First-principles data

HgIF (space group P21/m) by HSE06+D3 → net spin moment 0.0 μ_B/atom
BaGa2Se4 (space group I422, No. 97) by r²SCAN+rVV10 → net spin moment 0.0 μ_B/atom
Ca4CdO5 (space group I4/mmm, No. 139) by r²SCAN → net spin moment 0.0 μ_B/atom
Rh2Ge3Te3 (space group R-3, No. 148) by r²SCAN+rVV10 → net spin moment 0.0 μ_B/atom
K4MgTe3 (space group P2_1, No. 4) by r²SCAN+rVV10 → net spin moment 0.0 μ_B/atom
CaBeO2 (space group P3_121, No. 152) by r²SCAN → net spin moment 0.0 μ_B/atom
Ba23HgSb8(BO3)8 (space group Cm) by HSEsol → net spin moment 0.0 μ_B/atom
Bi6Zn2Te4Se2S5 (space group P3m1, No. 156) by r²SCAN+rVV10 → net spin moment 0.0 μ_B/atom
Ni2TiRe2TeO14 (space group P3, No. 143) by r²SCAN+U+rVV10 (remark: the magnetic order is undecided) → net spin moment 0.0 μ_B/atom
PdPtS2 (space group P4_2/m, No. 84) by r²SCAN+rVV10 → net spin moment 0.0 μ_B/atom
Ag2(BF4)F2 (space group Pmc2_1, No. 26) by r²SCAN (remark: the magnetic order is undecided) → net spin moment 0.1 μ_B/atom
W2SbAs3S4 (space group Pc, No. 7) by HSE06+D3 → net spin moment 0.0 μ_B/atom
AgCdAlTe3 (space group Cm, No. 8) by r²SCAN+rVV10 → net spin moment 0.0 μ_B/atom
Ta14W14O76Te (space group R3, No. 146) by r²SCAN+rVV10 → net spin moment 0.0 μ_B/atom
LuHfTaN4 (space group P21/c) by r²SCAN → net spin moment 0.0 μ_B/atom
FeAlB (space group Cmcm, No. 63) by r²SCAN → net spin moment 0.5 μ_B/atom